Calculations on Eu₃S₂F₄ (space group I4/mmm) with r2SCAN yield a Eu–F nearest-neighbor distance of 2.39 Å and a Eu–S nearest-neighbor distance of 2.88 Å.

Calculations on C₁₄H₁₀IN (space group Cc) with HSE06 yield a calculated VBM–CBM gap of 4.13 eV.

Calculations on SrPt₃Bi₃ (space group P6₃/m) with r²SCAN+rVV10 yield an optical absorption per unit volume of a small spherical particle in water between 400 and 700 nm of 17 μm²/μm³ and an optical absorption per unit volume of a small spherical particle in water between 700 and 1350 nm of 7.4 μm²/μm³.

Calculations on Cs₂CdGeS₄ (space group Fddd) with r²SCAN+rVV10 shifted to the HSE06 gap yield a refractive index n along [100] at λ = 589 nm of 2.15, a n_b(589 nm) of 2.03 and a refractive index for 589 nm light polarised parallel to the c-axis of 2.02.

With r2SCAN, we obtain for RhGeRuO₆ (space group P4₂nm) a Ge–O nearest-neighbor distance of 1.89 Å, a Ru–O nearest-neighbor distance of 1.94 Å and a Rh–O nearest-neighbor distance of 1.96 Å.

With r2SCAN, we obtain for Zr₃Rh₂Ga₄ (space group P6̄) an electric field gradient (EFG) V_zz at zirconium nuclei of -2.30 ×10²¹ V/m², a η of the EFG at Zr of 0.56, an absolute value of the nuclear quadrupole coupling constant of zirconium of 9.78 MHz and a highest ν_NQR(Zr) of 2.78 MHz.

Calculations on BaRuPF (space group P4/nmm) with r2SCAN yield a formation energy from the elements of -2.23 eV/atom.

With r²SCAN+rVV10, we obtain for ordered Hg₀.₅Cd₀.₅Se (space group Cm) a Hg 5d orbital occupancy per atom of 10, a VBM-referenced center of mass of the occupied Hg 5d partial DOS of -6.43 eV, a Cd 4d orbital occupancy per atom of 10, a VBM-referenced center of mass of the occupied Cd 4d partial DOS of -8.12 eV, a Se 4p orbital occupancy per atom of 5.1 and a VBM-referenced center of mass of the occupied Se 4p partial DOS of -2.28 eV.